Computed values

Ca6Sn2P (P-62m, #189)
functional: r²SCAN
distance between the nearest calcium and phosphorus atoms: 3.05 Å
distance between the nearest calcium and tin atoms: 3.17 Å

Ce4SnSe3 (I4/mmm, #139)
functional: r²SCAN+rVV10
distance between the nearest cerium and selenium atoms: 3.01 Å
distance between the nearest cerium and tin atoms: 3.07 Å

Ca4Pd3Ag (Pmm2, #25)
functional: r²SCAN
distance between the nearest palladium and silver atoms: 2.75 Å
d_NN(Pd–Pd): 2.78 Å
distance between the nearest calcium and palladium atoms: 2.98 Å

C4H12CuN2O4 (P21/c)
functional: r²SCAN+rVV10
distance between the nearest nitrogen and hydrogen atoms: 1.02 Å
distance between the nearest hydrogen and carbon atoms: 1.09 Å
distance between the nearest carbon and oxygen atoms: 1.25 Å
distance between the nearest nitrogen and copper atoms: 1.96 Å